TiAg₂Al (P4/mmm) was studied in PET-OMat-S (machine-learned potential), where its enthalpy of formation equals 0.0 eV per atom. Cs₂ZrI₃Cl₃ (Fmm2) was studied in GGA-PBEsol, where its enthalpy of formation equals -1.8 eV per atom. Nb₆GaPb (Pm-3) was studied in SevenNet-0 (machine-learned potential), where its enthalpy of formation equals 0.0 eV per atom. Within r²SCAN, HfNbAg (I4mm) is found to have an enthalpy of formation of 0.1 eV per atom. NiAs-type IrSn was studied in HSE (remark: doubtful: it includes the strain energy of another functional's geometry), where its enthalpy of formation equals -0.4 eV per atom. Within RPA@r2SCAN, TiNbNi₂Cu₂ (P-3m1) is found to have an enthalpy of formation of -0.1 eV per atom. Within r²SCAN, SrPtGe (P2₁3) is found to have an enthalpy of formation of -1.0 eV per atom. Within TM, CsHg₂GaTe₄ (I222) is found to have an enthalpy of formation of -0.4 eV per atom.